Within PBEsol ΔSCF on r2SCAN+rVV10 geometries, a surface Sn atom (bonded to 6 O, and to Zn of the adsorbate; 2.1 Å below the adsorbate-free surface's top heavy atom) beside the adsorbed product of the step O-H* + O-ZnEt* → (O)2Zn* + C2H6 (earlier: ZnEt2 binds at O-H and loses Et as C2H6) on rutile SnO2(110) hydroxylated to 4.7 terminal OH and 4.7 bridging OH per nm² (adsorbate coverage of 0.78 per nm²) (remark: its lab check passed, but had no case like this; its calibration, in a metal, may not carry over; the product may have lower forms) is found to have a core-level Sn 3d5/2 binding energy (from the vacuum level of the adsorbate-free surface, calibrated to one measured line) of 491.63 eV. A Sn atom (in C3H10NOSn; bonded to O, C and N, and to 2 O of the surface) of the adsorbed product of the step O-SnMe(NMe2)2* + H2O → O-SnMe(NMe2)(OH)* + HNMe2 (earlier: SnMe(NMe2)3 binds at O-H and loses NMe2 as HNMe2) on hydroxylated w-ZnO(0001) with a bridging OH coverage of 5.6 nm⁻² (adsorbate coverage of 0.92 per nm²) was studied in HSE06 ΔSCF on r2SCAN+rVV10 geometries (remark: its lab check passed, but had no case like this; the slab has an unscreened polarization field; the slab's own field lowers the top's lines by roughly 0.2 eV against the substrate's; its calibration, in a metal, may not carry over; the product may have lower forms), where its core-level Sn 3d5/2 binding energy (from the vacuum level of the adsorbate-free surface, calibrated to one measured line) equals 489.53 eV.